Calculated properties

r2SCAN+rVV10 gives ZrO₂ with the monoclinic P21/c structure and dual cation substitution by La (6.25%) and Ta (6.25%) (clamped to the polar phase's (001) plane at -2% biaxial strain, in its own lowest orientation, one quasi-random Zr28La2Ta2O64 cell) a mean net Bader charge of Zr of 2.67 e.